DFT results

(001) ordered CdS$_{0.5}$Se$_{0.5}$ surface (Pmmn, no. 59), d$_{slab}$ = 7.8 Å | HISS (remark: doubtful: it includes the strain energy of another functional's geometry) | surface energy 0.49 J/m²